Simulation summary

Calculations on RhB$_2$ (Pmmn, No. 59) with HSE06 hybrid DFT yield a theoretical band gap of 0.00 eV.
Calculations on Pt6WV (P-6m2, no. 187) with DFT (PBEsol) yield a bulk modulus of 296 GPa.
With DFT (PBEsol), we obtain for Ag2Al2SSe3 (C2) a lowest optical phonon at the zone centre (negative if imaginary) of 23.44 cm⁻¹.
With HSE06 hybrid DFT, we obtain for Ti$_5$In$_3$ (Cmmm, No. 65) a volume of 18.5 Å³/atom.
With r2SCAN meta-GGA, we obtain for NaAlSe$_2$ (R$\bar{3}$m, No. 166) a mean lattice thermal conductivity at 300 K of 3.666 W/(m K), a lattice thermal conductivity across the c axis at 300 K of 4.336 W/(m K), a lattice thermal conductivity along the c axis at 300 K of 2.327 W/(m K) and a mean lattice thermal conductivity at 300 K with a single isotope of each element of 3.723 W/(m K).
With r2SCAN meta-GGA, we obtain for Ag3WO3F3 (R3) a bulk modulus of 59 GPa.
Calculations on TiCoCuIn (F$\bar{4}$3m, No. 216) with DFT-LDA yield a volume of 13.5 Å³/atom.
Calculations on CoAl$_3$ (P4/mmm, No. 123) (on the lattice of TiAl3) with HISS yield a theoretical band gap of 0.00 eV.
Calculations on Zn$_4$SeS$_3$F$_4$ (P1, No. 1) with HSE06 hybrid DFT yield a theoretical band gap of 3.10 eV.
Calculations on Ti$_2$AlSi (P4/mmm, No. 123) with PBEsol+DMFT yield a theoretical band gap of 0.00 eV.
With SevenNet-l3i5+D3(BJ) (machine-learned potential), we obtain for Ba$_2$PbF$_6$ (Immm, No. 71) (+1.6% biaxial strain in the (010) plane) a lowest optical phonon at the zone centre (negative if imaginary) of -45.37 cm⁻¹.
With HSE06 hybrid DFT, we obtain for Nb$_2$B (R3m, No. 160) (remark: doubtful: it includes the strain energy of another functional's geometry) a formation energy of -0.33 eV/atom.